DFT results

| Crystal | Symmetry | Case | Functional | Remark | Result |
|---|---|---|---|---|---|
| monoclinic TaPt$_{5}$ | #12 | - | r²SCAN+rVV10 | - | density of electronic states g(E) within roughly 0.2 eV on either side of the Fermi level 0.612 states/eV per atom |
| orthorhombic CaMgSeS | #38 | -3.6% uniaxial strain along [010], other dimensions held | r²SCANh | - | theoretical band-gap energy 3.68 eV |
| SrCa3Te2S2 | Cmmm | -1.5% biaxial strain in the (001) plane | r2SCAN | - | strain energy E$_{s}$ 4.020 meV atom⁻¹; mean in-plane normal stress in the tension-positive convention -1.504 GPa |
| WTaAl6 | C2/m | - | r2SCAN | - | formation energy from the elements -0.26 eV atom⁻¹ |
| rhombohedral ThCdNAs | #166 | +0.75% uniaxial strain along [11-20] | r2SCAN | - | frequency of the lowest Γ-point optical mode (negative values denote imaginary frequencies) 60.73 cm^-1 |
| Pt2NiAl | P4/mmm | - | HSE12 | - | density of electronic states g(E) within roughly 0.2 eV on either side of the Fermi level 0.572 states/eV per atom; average electron speed at the Fermi level 4.209 10⁵ m/s |
| rhombohedral SrRuCdH$_{6}$ | #160 | - | AM05 | - | theoretical band-gap energy 2.35 eV |
| hexagonal SiSn | #187 | - | HSE06 | - | theoretical band-gap energy 0.69 eV |
| orthorhombic Hf$_{6}$Nb$_{2}$VIn$_{3}$ | #65 | - | r2SCAN | doubtful; without LO-TO splitting | ω$_{max}$(Γ) 197 cm^-1 |
| Sb2AsS2 | C2/m | - | r²SCAN+D3(BJ) | - | shortest bond length from S to its first coordination sphere 2.437 Å; d$_{max}$ from S to its first coordination shell 2.710 Å |
| tetragonal SiGe$_{7}$ | #115 | -2% uniaxial strain along [110] | LDA | - | strain energy E$_{s}$ 2.769 meV atom⁻¹; uniaxial stress σ (positive in tension) -1.898 GPa |
| monoclinic ZrNbSe$_{2}$Te$_{2}$ | #10 | - | HSE06+D3(BJ) | without LO-TO splitting | ω$_{max}$(Γ) 285 cm^-1 |